We ran r2SCAN+rVV10 on the ligand transfer F* + Al(CH3)3 → CH3* + AlF(CH3)2, which hands CH3 to a top La atom (originally bonded to 9 F; already with 2 CH3 in place of as many F) on LaF3(0001) (1.33 nm² cell) and found that its Bader atomic charge of the reacting fluorine atom in the transition-state structure is -0.89 e, its Bader atomic charge of the reacting aluminum atom in the transition-state structure is 2.42 e and its Bader atomic charge of the reacting carbon atom in the transition-state structure is -0.44 e.
We ran r2SCAN+rVV10 on the etch step *RuO + *F → RuOF(g) (the Ru is an adatom, and takes F from the terrace) on Ru(10-10) with 1.1 F per nm² on its terrace (0.92 nm² cell) (remark: r2SCAN+rVV10's magnetism here may be an artefact) and found that its Bader atomic charge of the reacting fluorine atom in the transition-state structure is -0.68 e.